Simulation summary

## NiInSb (F-43m)
r2SCAN results
mean atoms-in-molecules (AIM) charge on Ni: -0.37 e
mean atoms-in-molecules (AIM) charge on In: 0.55 e
mean atoms-in-molecules (AIM) charge on Sb: -0.18 e

## K2VBr2Cl4 (I4/m)
r2SCAN+U+rVV10 results
mean atoms-in-molecules (AIM) charge on K: 0.87 e
mean atoms-in-molecules (AIM) charge on V: 1.89 e
mean atoms-in-molecules (AIM) charge on Br: -0.60 e
mean atoms-in-molecules (AIM) charge on Cl: -0.61 e